## ordered Ge0.3Si0.7 (space group I-4m2)
HSE06 results
computed largest spacing between adjacent energy levels near the Fermi level: 0.945 eV
computed ε(lowest unoccupied) − ε(highest occupied): 0.945 eV
expt.: Ge0.3Si0.7 (alloy, amorphous): optical gap 1.5 eV (film, hydrogenated (a-SiGe:H), Tauc plot)

## RuPt (space group R-3m), (11-20) surface, 6.8 Å film
r2SCAN results
avg. NN distance r_NN: 2.603 Å
slab thickness d between the centres of the outermost atoms: 5.368 Å
shortest nearest-neighbor distance: 2.531 Å

## Pd4Ti (space group I4/m), neutral Va_Ti defect, simulation box of 30 atoms
HISS results
density of states within about 0.4 eV of the Fermi energy: 0.512 states/eV per atom

## Ag3Au2Mg2 (space group C2/m), (100) facet, 8.8 Å thick
r2SCAN results
avg. NN distance r_NN: 2.762 Å
slab thickness d between the centres of the outermost atoms: 7.794 Å
shortest nearest-neighbor distance: 2.703 Å

## ordered In0.2Al0.8P0.4As0.6 (space group Cm), (010) facet, 8.0 Å thick
HISS results
electron affinity: 4.0 eV

## YSc3Al2N6 (space group C2/m), neutral N vacancy (next to 2 Al and 4 Sc), 36-atom cell, from the pure elements
LDA results
remark: doubtful: it includes the strain energy of another functional's geometry
formation energy: 3.9 eV

## CuInSSe (space group Cc)
PBEsol results
ΔE_f: -0.5 eV atom⁻¹

## LaMgSn (space group Fmmm)
PET-OMat-S (machine-learned potential) results
G_H: 32.55 GPa
isotropic Young's modulus in the Voigt–Reuss–Hill (VRH) scheme: 80.11 GPa
stiffness matrix element C11: 88.16 GPa
stiffness matrix element C12: 46.74 GPa
stiffness matrix element C13: 18.97 GPa
stiffness matrix element C33: 101.3 GPa

## BaMg2InGa (space group I4mm), neutral Ba-on-Mg antisite, 25-atom cell
HSE06 results
density of states within about 0.4 eV of the Fermi energy: 0.425 states/eV per atom

## BrH2Lu (space group R-3m), freestanding sheet, thickness 1 layer
LDA results
computed min. direct gap: 1.536 eV

## CCuNS (space group P63mc), Bi_S defect, sublattice concentration 1/8
LDA results
remark: doubtful
total magnetization of the cell: 0.171 μB
largest local spin magnetic moment μ_spin: 0.076 μB

## MgNi3 (space group P63/mmc), (0001) surface, 6.2 Å film
LDA results
work function φ: 4.6 eV

## CdZn2P2 (space group C2/m)
PBEsol results
V/N: 18 Å³/atom

## ordered Cd0.8Zn0.2S (space group Imm2)
HSE06 results
computed min. direct gap: 2.262 eV

## Zr6BiSb (space group Pm-3)
r2SCAN results
lattice parameter a: 5.649 Å

## ordered Ga0.8Al0.2As0.4Sb0.6 (space group Cm), neutral Ga_Sb defect (site 2 of 3), simulation box of 30 atoms
r2SCAN results
average outward displacement of the defect's nearest neighbors: -0.161 Å
maximum host-atom displacement Δr_max: 0.172 Å